Computed values

[DFT-r2SCAN] Cs4F12Pb3Sr [Im-3m, cubic]: energy of formation = -2.94 eV per atom
[DFT-r2SCAN] Cr3MnTa2 [R-3m, rhombohedral]: net moment = 0.00 μB per atom